Formula & Symmetry & System & Method & Result \\
\hline
SrCaSn2O6 & P4/mmm & - & DFT-PBEsol & electron effective mass m* 0.21 m_0 \\
CdHg₂Te₃ & C2, #5 & [100] axis strained uniaxially by +1.5% & MACE-MPA-0 (machine-learned potential) & strain energy per atom 0.618 meV per atom; axial stress under uniaxial loading (tensile positive) 0.401 GPa \\
CoCu3 & R-3m & - & MACE-MPA-0 (machine-learned potential) & formation energy 0.08 eV/atom \\
Pb₃Ta₃C₄Ge₂ & P3m1, #156 & - & DFT-PBEsol & calculated bandgap 0.00 eV \\